Calculated properties

| crystal | symmetry | system | theory | remark | result |
|---|---|---|---|---|---|
| Ba2Ga2Sn2Sr | #71 | - | DFT (r2SCAN) | - | width of the photon-energy range with hyperbolic dispersion 0.22 eV; average interband ε₂ between 800 and 2500 nm 11 |
| PdCu5Au6 | Immm | - | DFT (r2SCAN) | - | interband imaginary permittivity ε″ at 3 eV 8.0; interband imaginary permittivity ε″ at 5 eV 4.8 |
| CaCl3Cs2F | #71 | - | r²SCAN+rVV10 | - | E_form -2.84 eV/atom |
| GeNb3S6 | #182 | - | DFT (r2SCAN) | metallic, and in good metals electrons carry most of the heat | ratio of bulk modulus to shear modulus 1.36; longitudinal sound velocity v_L 5.43 km s⁻¹; shear wave velocity 3.31 km s⁻¹; Debye velocity 3.66 km s⁻¹; θ_Debye 402 K; minimum lattice thermal conductivity κ_min 0.92 W/(m K) |
| ErPuRb2Te4 | #10 | - | r²SCAN+rVV10 | 4f levels left out | energy above the hull (EAH) 1 meV/atom; ρ 6.08 g/cm³; net magnetisation without the 4f contribution 0.00 μB per formula unit |
| Sb2SiZn | #122 | - | r²SCAN+rVV10 | - | calculated direct band gap 1.03 eV; calculated band-gap energy (incl. SOC) 0.64 eV |
| DyPt2Ge2 | P4/nmm | - | DFT (r2SCAN) | - | unscreened free-electron (Drude) plasma energy 4.94 eV; smallest principal Drude plasma energy ħω_p 3.75 eV; lowest plasmon excitation energy 16.03 eV; localised surface plasmon Q factor (−ε_1/ε_2) for 633 nm light 0.31; solar absorptivity of the opaque material 42 %; visible light transmission (VLT) through a 10 nm film 39 % |
| Sr3Au3Sn | C2/m | 119Sn Mössbauer spectrum | DFT (r2SCAN) | - | tin isomer shift referenced to SnO2 or CaSnO3 2.03 mm/s; tin quadrupole splitting Δ -0.99 mm/s; Sn-site V_zz 11.7 ×10²¹ V/m²; η_Q(Sn) 0.32 |
| ZrTi2Nb | P4/mmm | - | DFT (r2SCAN) | - | absolute value of the nuclear quadrupole coupling constant of titanium 4.50 MHz; highest zero-field quadrupole resonance frequency of the Ti nuclei 0.964 MHz; Nb-site V_zz 6.01 ×10²¹ V/m²; η_Q(Nb) 0.00; absolute value of the nuclear quadrupole coupling constant of niobium 46.5 MHz; highest zero-field quadrupole resonance frequency of the Nb nuclei 7.75 MHz |
| Mg2CuAg | P4/mmm | - | DFT (r2SCAN) | - | unscreened free-electron (Drude) plasma energy 8.53 eV; lowest plasmon excitation energy 9.48 eV; localised surface plasmon Q factor (−ε_1/ε_2) for 633 nm light 0.79; solar absorptivity of the opaque material 18 %; visible light transmission (VLT) through a 10 nm film 21 %; width of the photon-energy range with hyperbolic dispersion 0.00 eV |
| (H5O2)(BF4) | P21/c | - | r²SCAN+rVV10 | - | electron mass in a direction 2° away from the perpendicular to the b–c plane 0.61 m_0; m_e* perpendicular to that axis 0.60 m_0 |
| CoPdY3 | #11 | - | DFT (r2SCAN) | - | largest spin magnetic moment in an atom-centered sphere 1.43 μB |